Simulation summary

cubic SnTe (110)/tetragonal ZnSiAs2 (110) stack; r²SCAN+rVV10 with HSE06 band edges; ΔE_v (SnTe relative to ZnSiAs2) 0.591 eV; ΔE_c (SnTe relative to ZnSiAs2) -0.848 eV
fcc Pd (110) on top of tetragonal Ga2AsP (100) [zincblende (110)]; r²SCAN+rVV10 (remark: this method failed a lab check: work of separation); W_sep 3.04 J m⁻²
hexagonal InGaO3 (0001) on top of hexagonal MoS2 (0001); r²SCAN+rVV10; W_sep 0.294 J m⁻²; minimum distance across the interface d_min 3.07 angstrom; interface dipole barrier 0.647 eV
tetragonal Ta5Ge3 (110) on top of rhombohedral GaF3 (01-12); r²SCAN+rVV10; minimum distance across the interface d_min 1.99 angstrom; interface dipole barrier -1.93 eV
OsW/a-SiO2 gate stack; r2SCAN (remark: a learned potential made the glass); EWF 4.33 eV; Φ_m of the separated electrode 4.52 eV; work of separation with slabs frozen at the interface geometry 1.38 J m⁻²
cubic MgTe2 (110) on top of rhombohedral BaTiO3 (11-20), lattice match 2; r²SCAN+rVV10; W_sep 0.949 J m⁻²; minimum distance across the interface d_min 1.93 angstrom; interface dipole barrier 1.02 eV
TiTaC2 [P4/mmm]; r2SCAN; modulus of rigidity (G) 229 GPa; E 550 GPa
AuMo/a-SiO2 gate stack; r²SCAN with HSE06 band edges (remark: a learned potential made the glass; doubtful); barrier height Φ_Bp 4.98 eV
Ba0.5Ca0.5TiO3/CaHf0.5Ti0.5O3 on LaGaO3(001); a dielectric-dependent hybrid with spin–orbit coupling (remark: this method failed a lab check: barrier for electrons); ΔE_c (CaHf0.5Ti0.5O3 relative to Ba0.5Ca0.5TiO3) 1.08 eV
cubic CdSe (110)/rock-salt MgO (100) stack; r²SCAN+rVV10 with HSE06 band edges; ΔE_v (CdSe relative to MgO) 1.11 eV; ΔE_c (CdSe relative to MgO) -4.19 eV
tetragonal Mo5Si3 (101) on top of rhombohedral Zr3O (0001); r²SCAN+rVV10; W_sep 4.46 J m⁻²; minimum distance across the interface d_min 2.51 angstrom; contact potential difference Φ(Mo5Si3) − Φ(Zr3O) 0.104 eV
AlAs0.75P0.25/Ge on AlAs0.75P0.25(110); HSE06 with spin–orbit coupling; ΔE_v (AlAs0.75P0.25 relative to Ge) -1.40 eV; calculated bandgap of AlAs0.75P0.25 2.00 eV; calculated bandgap of Ge 0.668 eV
β-MoGe2 [I4/mmm]; r2SCAN; calculated E_gap 0.00 eV [expt.: MoGe2 (phase not stated): band gap = 0 eV (metallic, no gap)]
La3Ir/a-SiO2 gate stack; r2SCAN (remark: a learned potential made the glass); EWF 2.94 eV; Φ_m of the separated electrode 2.58 eV
film of cubic TiN (100) on tetragonal PbTiO3 (210); r²SCAN+rVV10 with HSE06 band edges (remark: this method failed a lab check: a barrier's change between two metals on one substrate); barrier height Φ_Bn 0.283 eV; barrier height Φ_Bp 2.57 eV
δ-NbN (100) on top of cubic V3Si (100); r²SCAN+rVV10; W_sep 3.21 J m⁻²; minimum distance across the interface d_min 1.93 angstrom; contact potential difference Φ(NbN) − Φ(V3Si) -0.528 eV